Simulation summary

Calculations on an O atom (neighbours Ga at 1.82 Å (which has 4 O), Ga at 1.93 Å (6 O), Ga at 1.98 Å (4 O); 2.76 Å from the defect) at interstitial H (charge -1; as H on metal; nearest metals Ga at 1.7 Å, In at 2.0 Å, Ga at 3.1 Å, Ga at 3.2 Å and Ga at 3.2 Å) in amorphous indium gallium oxide with an atomic In:Ga ratio of 1:5 with LAK ΔSCF on r2SCAN geometries (remark: not checked against measurements; a learned potential made the glass; usually not the lowest form at this charge; includes a lasting rearrangement of the glass; without the cell's charged background, about 0.2 eV higher per unit of positive charge) yield an oxygen 1s core-level binding energy minus its mean value in the film without defects of -0.80 eV. Calculations on a complex of C replacing O and Si replacing Hf (C_O–Si_Hf) in monoclinic hafnium dioxide (P2_1/c, #14) (charge +1, spin 1/2, on the O site with 4 Hf at a mean 2.20 Å, about C1 symmetry, nucleus: Hf with 7 O at 2.02 to 2.30 Å, 3.19 Å from the atom with the most spin) with hybrid DFT (HSE06) (remark: this charge is never the stable one) yield a N↑ − N↓ in the atom's Voronoi cell of 0.006 electrons, a p contribution to the site's PAW-sphere spin magnetisation of 0.001 electrons and a d-projected spin magnetization within the atom's PAW sphere of 0.005 electrons. With r2SCAN-D4//ωB97X-D3(BJ), we obtain for the gas-phase ion-pair formation e⁻ + TiF4(NCMe) → TiF3(NCMe)⁺ + F⁻ + e⁻ (NCMe: acetonitrile) (remark: not checked against measurements) a thermochemical reaction threshold ΔE(0 K) of 8.92 eV. Calculations on the first transition state in the aqueous cleavage of the In-P bond of In(OH)2(H2O)-PH2 (a cluster model of InP) by HF (no further explicit waters, etchant at 1 mol/L, a path on which the metal first binds the new group; at this point: 2 H transfers) with ωB97M-V/SMD//B3LYP-D4 yield a bond order (Wiberg) of the In–P linkage to the departing fragment of 0.73, a q_IAO(central In) of 1.49 e and a q_IAO(leaving P) of 0.04 e. With r2SCAN+rVV10, we obtain for HfCl4 adsorbed on a full inhibitor layer of 1,2,4-triazole (bound by triazole → C2H3N3*; 2.7 per nm²) on bare W(110) (1.48 nm² cell) (remark: not checked against measurements) a molecular adsorption energy (negative if bound) of -1.66 eV. Calculations on the reaction GeH4(g) → GeH3* + H* (dissociative adsorption) at the two atoms of one dimer (bare Ge and bare Ge) on clean Si0.5Ge0.5(001)-(2×1) surface of a layer commensurate with the silicon lattice (−2.0% in-plane strain) (periodic surface cell, 2.36 nm²) with r2SCAN+rVV10 (remark: not checked against measurements; one random arrangement of the alloy) yield a binding energy before reaction (negative if bound) of -0.37 eV and an energy of the product relative to the separated reactants of -1.66 eV. With DFT (r2SCAN), we obtain for an O atom (bonded to 2 Ga and 1 Zn; 3.31 Å from the defect) at interstitial H (charge -1; as H on metal; nearest metals In at 1.9 Å, In at 2.0 Å, Zn at 2.2 Å, Ga at 3.2 Å and Zn at 3.3 Å) in InGaZnO4 in a low-density amorphous state at 5.53 g/cm³ (remark: such values missed their lab check; a learned potential made the glass; usually not the lowest form at this charge) a ¹⁷O C_Q of 4.95 MHz and a quadrupolar asymmetry parameter η_Q of 0.22. Calculations on a wurtzite AlN (11-20) slab model (space group P63mc, 5 cation layers, no substrate) (bare surfaces) with r2SCAN+rVV10 (remark: not checked against measurements) yield an effective CN in cation plane 1, numbered from the surface inward and averaged over both faces of 3.0, an effective CN in cation plane 2, numbered from the surface inward and averaged over both faces of 4.0 and an effective CN in cation plane 3, numbered from the surface inward and averaged over both faces of 4.0. Calculations on S replacing O (S_O) in monoclinic zirconium oxide (P2_1/c, #14) (O site type: 3 × Zr at mean 2.09 Å, spin polarization 0 μB at q = +2 and 1 μB at q = +1) with hybrid DFT (HSE06) (remark: it has rearranged away from the named sites; one charge is never the lowest (negative U); such barriers missed their lab check, and real ones can be far lower) yield an E_b,n (classical, CC diagram, q = +2 before capture) of 0.15 eV and an electron capture barrier from Marcus theory (initial charge state +2) of 0.01 eV. Calculations on the gas-phase dissociation TiCl3(SMe)⁺ → TiCl2(SMe)⁺ (rearranged) + Cl with ωB97M-V//ωB97X-D3(BJ) (remark: not checked against measurements) yield a dissociation energy (T = 0 K) of 2.91 eV. With B2GP-PLYP-D3(BJ)//ωB97X-D3(BJ), we obtain for the ion-pair process e⁻ + SnF4(OH2) → [SnF4]⁻ + [H2O]⁺ + e⁻ (gas phase) (remark: not checked against measurements) a thermochemical reaction threshold ΔE(0 K) of 10.71 eV. With ωB97X-D3(BJ), we obtain for gaseous Ru(dmpd)2⁻ (doublet, rearranged, anion of: bis(2,4-dimethylpentadienyl)ruthenium) (remark: the ion is at best metastable) a Ru Hirshfeld charge of 0.33 e and a net Hirshfeld spin population at the Ru site of 0.75.